Simulation summary

Within r2SCAN+rVV10, GaAl2BSb4 [Pmm2] is found to have a volume of 26.1 Å³/atom. Within MACE-MPA-0 (machine-learned potential), Y2Ir3Zn [R-3m] is found to have a volume of 18.1 Å³/atom. Within HSE06 hybrid DFT, Rh10SnPb [C2/m] (+2% uniaxial strain along [100]) is found to have a volume of 14.7 Å³/atom. Within DFT (PBEsol), Mg3TiRh4 [R-3m] is found to have a volume of 14.5 Å³/atom. BaSnTe [P-6m2] was studied in PET-OMat-S (machine-learned potential), where its volume equals 36.9 Å³/atom. TlHfS2Cl [P21/m] (+3% uniaxial strain along [010]) was studied in OFR2, where its volume equals 25.7 Å³/atom. Within HSEsol, Zr2AlSi2 [Immm] is found to have a volume of 16.8 Å³/atom. Ba2CuO4 [I4/mmm] was studied in SevenNet-l3i5 (machine-learned potential), where its volume equals 15.6 Å³/atom.